According to r²SCAN, monoclinic Cu2 Mn3 O8 in C2/m, monoclinic has a density ρ of 4.87 g/cm3, a decomposition energy ΔE_d (compound minus competing phases) of 64 meV per atom, an E_coh of 4.65 eV/atom and a DOS(E_F) of 0.02 per eV per atom. In the lab, it shows a density of 5.23 g/cm³ (monoclinic, single crystal, directly measured density, not X-ray).

At the r²SCAN level, cubic Fe (iron) in Im-3m, cubic (no spin) shows a density ρ of 9.14 g/cm3, an E_coh of 3.61 eV/atom and a DOS(E_F) of 2.646 per eV per atom. In the lab, Fe (Im-3m) shows a density of 7870 kg/m³ (at STP) and a cohesive energy of 4.2 eV per atom (sublimation energy).

At the r²SCAN level, hexagonal Cu1 Ga1 Th1 in P6_3/mmc, hexagonal shows a density ρ of 9.59 g/cm3 and a DOS(E_F) of 0.498 per eV per atom.

According to r2SCAN+rVV10, trigonal Cl7 Ga1 Pb2 in P31m, trigonal has a density ρ of 4.07 g/cm3, a decomposition energy ΔE_d (compound minus competing phases) of 72 meV per atom and an E_coh of 3.21 eV/atom.

According to r²SCAN, rhombohedral Eu1 Na1 O5 Zn3 in R3m, rhombohedral has a density ρ of 5.82 g/cm3 and an E_coh of 4.15 eV/atom.

According to r2SCAN+rVV10, hexagonal As6 Cl2 O21 Pb7 in P6_3/m, hexagonal has a density ρ of 5.88 g/cm3, a decomposition energy ΔE_d (compound minus competing phases) of 96 meV per atom and an E_coh of 4.24 eV/atom.

At the PBE level, DyVO4 in I41/amd shows a density ρ of 5.65 g/cm3 and a decomposition energy ΔE_d (compound minus competing phases) of -200 meV per atom.

At the r2SCAN+rVV10 level, TiOBr in Pmmn shows a density ρ of 4.28 g/cm3, a decomposition energy ΔE_d (compound minus competing phases) of 22 meV per atom and an E_coh of 5.50 eV/atom. Measurements on it find a density of 4.22 g/cm³ (293 K, pycnometry).